Computed values

Crystal  Symmetry  System  Theory  Remark  Result
Ti4C2SSe  P-6m2  -  optB86b-vdW  -  mean density of states in a window of roughly ±0.4 eV centred on E$_F$ 0.327 states/eV per atom
Au$_5$Sn intermetallic  C2/m  -  DFT (r2SCAN)  -  mean density of states in a window of roughly ±0.4 eV centred on E$_F$ 0.279 states/eV per atom
MgZrCo intermetallic  Cmcm  -  DFT (PBEsol)  -  mean density of states in a window of roughly ±0.4 eV centred on E$_F$ 0.750 states/eV per atom
hafnium niobium nickel germanide (HfNbNiGe$_2$)  C2/m  Ti$_{Hf}$ defect, sublattice concentration 1/6  hybrid DFT (HSE06)  -  mean density of states in a window of roughly ±0.4 eV centred on E$_F$ 0.367 states/eV per atom
Ti$_5$Al$_2$C$_2$N  R-3m  -  DFT (PBEsol)  -  mean density of states in a window of roughly ±0.4 eV centred on E$_F$ 0.385 states/eV per atom
FeIr$_3$ intermetallic  P4/mmm  Mo$_{Ir}$ defect (site 1 of 2), sublattice concentration 1/24  DFT (PBEsol)  -  mean density of states in a window of roughly ±0.4 eV centred on E$_F$ 1.081 states/eV per atom; total magnetic moment per cell 0.001 Bohr magnetons; maximum atom-resolved spin moment 2.291 Bohr magnetons
V$_2$Pt$_3$ intermetallic  I4/mmm  neutral B$_{i}$ defect, 25 atoms per supercell  MS-B86bl  -  mean density of states in a window of roughly ±0.4 eV centred on E$_F$ 0.740 states/eV per atom
PdCu3N  Pm-3m  -  HSE12s  doubtful: the k-points may have missed a band edge, or a crossing of bands  mean density of states in a window of roughly ±0.4 eV centred on E$_F$ 0.046 states/eV per atom